Task: estimate the r2SCAN meta-GGA result for vacancy-mediated migration of aluminum in HfC in Fm-3m, no. 225 (substituting for C, as a complex with a vacant C site).
Answer: magnetic moment of Al in the lowest-energy state 0 μB, defect-induced volume change upon relaxation, lowest-energy state 13.0 Å^3, d_min(Al-Hf) in the lowest-energy configuration 2.51 angstrom and d_min(Al-C) in the lowest-energy configuration 3.25 angstrom

Q: What does r2SCAN meta-GGA give for migration of the aluminum interstitial in NbB2 in P6/mmm, no. 191?
A: The transition-state aluminum magnetic moment is 0 μB, the saddle-point relaxation volume is 27.1 Å^3, the nearest aluminum-boron distance at the transition state is 2.17 angstrom and the nearest aluminum-niobium distance at the transition state is 2.56 angstrom.